Computed values

Calculations on Pd3PtNi4Sn8 (space group I4mm) with PET-OMat-S (machine-learned potential) (remark: doubtful: the cell and its end members may not have kept one structure) yield an energy of mixing from PdNiSn2 and PtNiSn2 in the P4mm structure of -0.045 meV/atom.